compound; symmetry; theory; result
ZrPt2Ni; No. 123; LAK; density of states N(E) averaged over approximately EF ± 0.4 eV 0.338 states/eV per atom
Ta5NbN6; No. 139; DFT (r2SCAN); "density of states N(E) averaged over approximately EF ± 0.4 eV 0.631 states/eV per atom; highest zone-center phonon frequency of the computed cell 655.5 cm^-1"